r2SCAN+rVV10 run on CsNd2Te6 (I4/mmm) finished: heat of formation = -1.26 eV atom⁻¹
r2SCAN+rVV10 run on TaPO2N2 (P4322) finished: mean atomic volume = 10.1 A^3/atom
r²SCAN run on trigonal FeZnS2 (P3m1) finished: mean atomic volume = 19.5 A^3/atom
r²SCAN run on orthorhombic magnesium orthosilicate (Fddd) finished: electronic contribution to the dielectric constant from r2SCAN = 2.80
r²SCAN run on orthorhombic Pt2Co5V (Pmmm) finished: calculated density = 12.34 g/cc, E_hull (compound itself excluded from the hull) = 70 meV per atom, E_coh per atom = 5.12 eV atom⁻¹, density of states at the Fermi energy = 0.84 per eV per atom
G0W0@r2SCAN run on trigonal lithium hexafluorosilicate (P312), start: r²SCAN finished: minimum direct gap from r²SCAN-based G₀W₀ = 14.28 eV, difference between the direct and fundamental band gaps (G0W0 from r2SCAN) = 0.12 eV
r2SCAN+rVV10 run on K2ThBi2 (R-3m) finished: heat of formation = -0.46 eV atom⁻¹
HSE06 run on orthorhombic HgBaTe2 (Pnma) finished: calculated VBM–CBM gap = 1.50 eV
r²SCAN run on tetragonal BaAlGeBi (I4/mmm) finished: net magnetic moment μ = 0.00 μB per atom
r2SCAN+rVV10 run on orthorhombic Th2AsTeCl3 (Cmcm) finished: heat of formation = -1.96 eV atom⁻¹
r2SCAN+D3 run on tetragonal mercury(II) bromide iodide (P4_2mc) finished: heat of formation = -0.42 eV atom⁻¹
r²SCAN run on UB4 (P4/mbm) finished: maximum local moment m_max = 1.85 μ_B, μ_0M_s = 0.00 T, absolute value of the spin polarization at E_F = 0.0 %, energy change from FM to the most stable non-FM ordering = -47 meV per magnetic atom